Simulation summary

radium strontium chloride (Ra2SrCl6) (Immm) / r²SCAN+rVV10 / electron mass (along b): 0.38 m_e / electron mass (along c): 0.39 m_e / electron mass (along a): 0.40 m_e
Ti2Cu2Tb2Ba2O11 (P4/mmm) / DFT (r2SCAN) / electron mass (in the ab plane): 0.70 m_e / electron mass (along c): 46 m_e
C4H8F4O2Te (C2/c) / r²SCAN+rVV10 / electron mass (at 21° from the normal to the ab plane): 14 m_e / electron mass (along [10−1]): 17 m_e / electron mass (along b): 50 m_e
Li2CdGeBr6 (R3) / r²SCAN+rVV10 / electron mass (in the ab plane): 1.2 m_e / electron mass (along c): 0.77 m_e
BaNaBO3 (C2/m) / DFT (r2SCAN) / electron mass (at 4° from the normal to the ab plane): 0.37 m_e / electron mass (at 4° from a): 0.75 m_e / electron mass (along b): 0.91 m_e
TaO2At (Cmcm) / r²SCAN+rVV10 / electron mass (along a): 0.27 m_e / electron mass (along c): 0.42 m_e
dibarium silicate (Pnma) / DFT (r2SCAN) / electron mass (along b): 0.66 m_e / electron mass (along a): 0.74 m_e / electron mass (along c): 0.84 m_e
bismuth scandium telluride (BiScTe3) (R3m) / r²SCAN+rVV10 / electron mass (in the ab plane): 1.3 m_e / electron mass (along c): 0.93 m_e